compound, theory, remark, rate per path of descending the step by a hop (25 °C) [s⁻¹], rate per path of descending the step by a hop (100 °C) [s⁻¹], rate per path of descending the step by a hop (250 °C) [s⁻¹], rate per path of descending the step by a hop (400 °C) [s⁻¹]
a single In adatom at an A step (with a square microfacet) of Al(111), transition-state theory on r²SCAN+rVV10, this method missed its lab check on barriers, 3.4e+08, 1.7e+09, 1.1e+10, 2.9e+10
single bismuth adatom at a close-packed step of W(110), transition-state theory on r²SCAN+rVV10, this method missed its lab check on barriers; the slab's magnetism may be an artefact, 0.23, 85, 70000, 2.9e+06
isolated Mg adatom at the A-type step (square microfacet) of Zn(0001), transition-state theory on PBEsol with r²SCAN+rVV10's prefactor, "the same calculation in r2SCAN+rVV10 missed its lab check on barriers; only a scale, as the barrier is under 3 kT", 3.8e+11, 5e+11, 6.7e+11, 7.9e+11
"single nickel adatom at the B-type step edge, with its triangular microfacet, on rhodium (111)", transition-state theory on PBEsol, the same calculation in r2SCAN+rVV10 missed its lab check on barriers, 290, 28000, 5.1e+06, 9.3e+07
isolated Ru adatom at the A-type step (square microfacet) of Hf(0001), transition-state theory on r²SCAN+rVV10 with PBEsol's prefactor, "this method missed its lab check on barriers; the slab's magnetism may be an artefact; the prefactor is assumed, and may be tenfold off", 390, 38000, 7.1e+06, 1.3e+08
a single Ta adatom at a B step (with a triangular microfacet) of Co(0001), transition-state theory on RPBE, the same calculation in r2SCAN+rVV10 missed its lab check on barriers, 3.6e-08, 0.00033, 11, 3400